Simulation summary

Q: What does r2SCAN+D3(BJ) give for the (010) surface plane of barium selenide BaSe2 [C2/c] (film thickness 7.2 Å)?
A: The CBM depth below vacuum is 2.87 eV.

Q: What does HSE06@PBE give for the zincblende Si0.5Ge0.5(110) surface (slab thickness 15.7 Å, H-passivated)?
A: The CBM depth below vacuum is 3.30 eV.

Q: What does HSE03 give for the (100) surface of TiWO5 [Pmn21] (5.7 Å film)?
A: The CBM depth below vacuum is 5.11 eV.

Task: estimate the DFT-PBE result for the monoclinic ZrO2(001) surface (film thickness 5.3 Å).
Answer: CBM depth below vacuum 3.10 eV
Experimentally, ZrO2 (phase not stated) has an electron affinity of 2.4 eV.

Q: What does PBE0@PBE give for a nanosheet of LiSbSe2?
A: The CBM depth below vacuum is 4.17 eV.

Q: What does DFT (LDA) give for the (110) surface of zinc-blende CdSe [F-43m] (4.3 Å film)?
A: The CBM depth below vacuum is 4.16 eV.
In the lab, CdSe (wurtzite, P63mc) shows an electron affinity of 4.95 eV (300 K).

Task: estimate the DFT-PBE result for the ordered AlP0.25As0.25Sb0.5(11-20) surface [R3m] (film thickness 6.3 Å).
Answer: CBM depth below vacuum 4.94 eV

Q: What does DFT-PBE give for a slab cut parallel to the (0001) plane of aluminum oxide Al2O3 (~9 Å thick, outermost Al replaced by Ga)?
A: The CBM depth below vacuum is 2.33 eV.

Q: What does DFT-PBEsol give for the (001) surface of Ag2CO3 [P21/m] (14.8 Å film)?
A: The CBM depth below vacuum is 5.42 eV.

Q: What does HSE06@PBE give for a nanosheet of BiSbSTe2 [R3m] (3 layers thick) (remark: doubtful)?
A: The CBM depth below vacuum is 4.24 eV.

Task: estimate the HSE06@PBE result for the GaNO4(100) surface [I-4] (film thickness 6.8 Å).
Answer: CBM depth below vacuum 4.04 eV

Task: estimate the DFT-PBEsol result for a slab cut parallel to the (110) plane of indium arsenide InAs (~11 Å thick, outermost As replaced by Sb).
Answer: CBM depth below vacuum 4.08 eV

Q: What does DFT-PBE give for the ordered Mg0.5Zn0.5O(11-20) surface [R3m] (film thickness 8.2 Å)?
A: The CBM depth below vacuum is 3.61 eV.

Task: estimate the DFT-r2SCAN result for a slab cut parallel to the (100) plane of titanium oxide TiO2 (ca. 9 Å thick).
Answer: CBM depth below vacuum 5.33 eV

Task: estimate the PBE+D3(BJ) result for a slab cut parallel to the (110) plane of copper chloride CuCl (~9 Å thick, outermost Cl replaced by Br).
Answer: CBM depth below vacuum 3.97 eV

Q: What does PBE+D3(BJ) give for the (11-20) surface plane of copper indium selenide CuInSe2 [P3m1] (film thickness 4.1 Å)?
A: The CBM depth below vacuum is 4.02 eV.
As measured, CuInSe2 (I-42d) has an electron affinity of 4.58 eV.

Task: estimate the DFT-r2SCAN result for the (100) surface of YSc5N6 [C2/m] (20.6 Å film).
Answer: CBM depth below vacuum 3.73 eV

Q: What does DFT-PBEsol give for the (010) surface plane of strontium palladium oxide Sr2PdO3 [Immm] (film thickness 4.0 Å)?
A: The CBM depth below vacuum is 2.77 eV.

Q: What does HSE06@PBE give for the 3C-SiC(110) surface (slab thickness 13.9 Å, H-passivated)?
A: The CBM depth below vacuum is 3.08 eV.

Task: estimate the DFT-PBE result for the Al3PAs2(010) surface [Cc] (film thickness 11.9 Å).
Answer: CBM depth below vacuum 4.52 eV

Q: What does optB88-vdW give for the (010) surface of LiLa2RuO6 [P21/c] (11.6 Å film) (remark: not the ground state)?
A: The CBM depth below vacuum is 4.80 eV.

Task: estimate the HSEsol result for the ordered PbZr0.5Ti0.5O3(010) surface [Amm2] (film thickness 4.0 Å).
Answer: CBM depth below vacuum 3.27 eV

Q: What does rev-vdW-DF2 give for the t-HfO2(100) surface (film thickness 8.9 Å)?
A: The CBM depth below vacuum is 2.12 eV.
As measured, HfO2 (phase not stated) has an electron affinity of 2.5 eV.

Q: What does LAK give for the (110) surface plane of lithium iodide LiI [Fm-3m] (film thickness 8.4 Å)?
A: The CBM depth below vacuum is 1.87 eV.
As measured, LiI (Fm-3m) has an electron affinity of 1.4 eV.

Task: estimate the DFT-PBE result for the (11-20) surface plane of lutetium fluoride LuF3 [P-3m1] (film thickness 7.7 Å).
Answer: CBM depth below vacuum 1.91 eV

Q: What does rev-vdW-DF2 give for the ordered AlP0.75As0.25(010) surface [Cm] (film thickness 7.8 Å)?
A: The CBM depth below vacuum is 4.52 eV.

Q: What does vdW-DF give for the (110) surface plane of lithium arsenide Li3As [Fm-3m] (film thickness 19.5 Å)?
A: The CBM depth below vacuum is 2.52 eV.

Q: What does PW91 give for the BiSbSe3(100) surface [Pnma] (film thickness 17.4 Å)?
A: The CBM depth below vacuum is 4.44 eV.

Task: estimate the HSE06@PBE result for the cubic SrCl2(111) surface (film thickness 16.0 Å).
Answer: CBM depth below vacuum 1.61 eV

Q: What does DFT-PBEsol give for the (110) surface of In2TeS [Pmn21] (7.8 Å film)?
A: The CBM depth below vacuum is 4.69 eV.

Q: What does DFT (LDA) give for the (010) surface of Ta2O5 [Pmmn] (19.7 Å film)?
A: The CBM depth below vacuum is 4.98 eV.
Measurements on Ta2O5 (phase not stated) find an electron affinity of 3.3 eV.

Task: estimate the DFT-PBE result for the ordered Mg0.4Cd0.6Se0.2Te0.8(010) surface [Cm] (film thickness 6.9 Å).
Answer: CBM depth below vacuum 3.68 eV